Computed values

BaTa2O6 [P-31m], (10-11) surface, 10.7 Å film by HSE06 → calculated smallest direct gap 6.069 eV [experiment: bulk BaTa2O6 (tetragonal, P4/mbm): band gap = 3.8 eV]
NbRh, (101) film, about 11 Å thick, with Ta for the outermost Nb by optB86b-vdW → density of states within about 0.2 eV of the Fermi level 0.666 states/eV per atom